Simulation summary

HgZn3S3Se (P3m1), +1% uniaxial strain along [1-100] by PBEsol => mean atomic volume 22 Å^3/atom
LaLuTaNbO8 (P2), -2% biaxial strain in the (010) plane by MACE-MPA-0 (machine-learned potential) => mean atomic volume 13 Å^3/atom
SnTiBa2O6 (No. 225) by PBEsol => mean atomic volume 13 Å^3/atom
ordered InP0.5As0.5 (No. 31) by GFN1-xTB (tight binding) => mean atomic volume 27 Å^3/atom
CuSc2S3Se (No. 187), -1.5% [11-20] uniaxial strain by LDA => mean atomic volume 20 Å^3/atom
Al5P4As (I-4), -3% biaxial strain in the (001) plane by PBEsol => mean atomic volume 20 Å^3/atom
HfZr2TiO8 (Pm), +0.5% uniaxial strain along [001] by LDA => mean atomic volume 19 Å^3/atom
Al2Ga4N3Sb3 (No. 8) by PET-MAD-S 1.6 (machine-learned potential) => mean atomic volume 18 Å^3/atom
ordered Hf0.2Zr0.8O2 (No. 139) by MACE-MPA-0 (machine-learned potential) => mean atomic volume 11 Å^3/atom
TiZrBa2O6 (No. 99) by r2SCAN (remark: doubtful) => mean atomic volume 14 Å^3/atom
GeSi5 (No. 119) by PET-OMat-S (machine-learned potential) => mean atomic volume 21 Å^3/atom
CdZnBr2I2 (Pmm2) by LDA => mean atomic volume 31 Å^3/atom